DFT results

Task: estimate the DFT (PBEsol) result for substitutional selenium on the oxygen site (next to 5 Li and 1 U) in ULi₄O₅ (#87) (1/20 substitution).
Answer: cell parameter along the c axis 4.371 Å, average of the 6 shortest interatomic distances from the doping site 2.475 Å and relative change in volume per atom 8.797 %

Task: estimate the hybrid DFT (HSE06) result for Sn substituting for B in KBO2 (R-3c) (1 in 12).
Answer: cell parameter along the c axis 7.507 Å, average of the 3 shortest interatomic distances from the doping site 1.966 Å and relative change in volume per atom 4.626 %

Task: estimate the r2SCAN+D3(BJ) result for substitutional iridium on the titanium site in 1T-titanium disulfide (1/9 substitution) (remark: doubtful).
Answer: cell parameter along the c axis 5.733 Å

Task: estimate the DFT (PBEsol) result for NiHfGe₂ (#11).
Answer: cell parameter along the c axis 8.602 Å, volumetric mass density 10.24 g cm⁻³, mean distance to the closest neighbouring atom 2.413 Å and avg. distance from Ge to its 3 NNs 2.356 Å

Q: What does DFT (r2SCAN) give for substitutional silver on the iridium site in AlIr₂Ti (#139) (1/16 substitution) (remark: doubtful)?
A: The cell parameter along the c axis is 6.785 Å.

Q: What does DFT (r2SCAN) give for substitutional nitrogen on the oxygen site (2-fold site) in TiBi₂SrO₆ (#146) (x_N = 8.33%)?
A: The cell parameter along the c axis is 15.06 Å, the ⟨dNN⟩ at the dopant site is 1.983 Å and the relative change in volume per atom is -0.222 %.

Q: What does hybrid DFT (HSE06) give for Si substituting for O (next to 1 Sn and 2 Ti) in Sn2TiO4 (P42/mbc) (1 in 16)?
A: The cell parameter along the c axis is 6.023 Å, the average of the 3 shortest interatomic distances from the doping site is 2.652 Å and the relative change in volume per atom is 5.342 %.

Q: What does DFT (r2SCAN) give for P substituting for Cu in chalcopyrite CuAlSe2 (I-42d) (1 in 10)?
A: The cell parameter along the c axis is 11.02 Å, the average of the 4 shortest interatomic distances from the doping site is 2.487 Å and the relative change in volume per atom is 1.223 %.